We ran r2SCAN meta-GGA on Fe5Ni2 intermetallic in I4/mmm (remark: without LO-TO splitting) and found that its highest Γ-point phonon frequency is 312 cm^-1.

We ran r2SCAN meta-GGA on LaGeS3 in P21/c and found that its upper limit of the phonon spectrum is 427 cm^-1, its highest zone-center longitudinal optical phonon frequency is 427 cm^-1, its DOS-weighted average phonon frequency ωav is 198 cm^-1, its TD derived from the average phonon frequency is 379 K, its largest frequency gap in the phonon band structure is 46 cm^-1 and its zero-point vibrational energy is 36.7 meV per atom.

When n-type conduction in K3Ta3O6(BO3)2 in P-62m is calculated with HSE06+SOC, the S (300 K, doping 1e+18 cm⁻³) is -434 uV/K, the S (300 K, doping 1e+19 cm⁻³) is -242 uV/K, the S (300 K, doping 1e+20 cm⁻³) is -92 uV/K and the S (300 K, doping 1e+21 cm⁻³) is -29 uV/K.

We ran r2SCAN meta-GGA on SrPdGa3 in Cmcm and found that its plasma frequency along the a axis is 4.1 eV, its plasma frequency along the b axis is 3.6 eV and its plasma frequency ωp along c is 4.5 eV.

When AgCd2GaS4 (silver cadmium gallium sulfide) in Pmn21 is calculated with r2SCAN meta-GGA, the powder d_eff is 7.05 pm/V, the maximum SHG coefficient d for parallel pump and harmonic polarizations is 13.3 pm/V and the Miller δ is 0.067 pm/V.

When Mg2FeSbO6 in R3 is calculated with r²SCAN+U and HSE06, the strongest infrared line wavenumber is 435 cm^-1, the maximum IR mode intensity is 1679 km/mol, the sum of IR intensities is 7966 km/mol and the highest polar LO phonon frequency is 752 cm^-1.

When electrons in Li3AlH6 in R-3 is calculated with r²SCAN+SOC, the S (300 K, doping 1e+18 cm⁻³) is -663 uV/K, the S (300 K, doping 1e+19 cm⁻³) is -465 uV/K, the S (300 K, doping 1e+20 cm⁻³) is -272 uV/K and the S (300 K, doping 1e+21 cm⁻³) is -101 uV/K.

We ran r²SCAN+rVV10 on Ba5Bi3F (barium bismuth fluoride) in I4/mcm and found that its rms displacement of Ba along c at 298 K is 0.145 angstrom, its rms vibrational amplitude of barium in a direction perpendicular to c at 298 K is 0.137 angstrom, its rms displacement of Bi along c at 298 K is 0.126 angstrom, its rms vibrational amplitude of bismuth in a direction perpendicular to c at 298 K is 0.117 angstrom, its rms displacement of F along c at 298 K is 0.114 angstrom and its rms vibrational amplitude of fluorine in a direction perpendicular to c at 298 K is 0.133 angstrom.

We ran r²SCAN+SOC on Ag2GaAlO4 (silver gallium aluminum oxide) in P-3m1 and found that its Seebeck coefficient S (undoped, DOS scattering, 900 K) is -784 uV/K.

We ran r2SCAN meta-GGA on Pd3In7 intermetallic in Im-3m and found that its average linear thermal expansion coefficient at 100 K is 11.6 ×10⁻⁶ K⁻¹, its average linear thermal expansion coefficient at 200 K is 13.9 ×10⁻⁶ K⁻¹, its average linear thermal expansion coefficient at room temperature is 14.4 ×10⁻⁶ K⁻¹, its average linear thermal expansion coefficient at 400 K is 14.6 ×10⁻⁶ K⁻¹, its average linear thermal expansion coefficient at 500 K is 14.7 ×10⁻⁶ K⁻¹ and its average linear thermal expansion coefficient at 700 K is 14.8 ×10⁻⁶ K⁻¹.

We ran r2SCAN meta-GGA on Cu2ZnSnSeS3 in P1 (remark: signs depend on the cell's orientation) and found that its piezoelectric stress coefficient e21 is -0.06 C m⁻², its piezoelectric stress coefficient e22 is -0.02 C m⁻², its piezoelectric stress coefficient e23 is -0.03 C m⁻², its piezoelectric stress coefficient e24 is 0.05 C m⁻², its piezoelectric stress coefficient e25 is 0.14 C m⁻² and its piezoelectric stress coefficient e26 is -0.01 C m⁻².

We ran r²SCAN+U on Ca6MnO8 (calcium manganese oxide) in Fm-3m and found that its root-mean-square displacement of Ca along one axis at 0 K is 0.045 angstrom, its root-mean-square displacement of Mn along one axis at 0 K is 0.035 angstrom and its root-mean-square displacement of O along one axis at 0 K is 0.055 angstrom.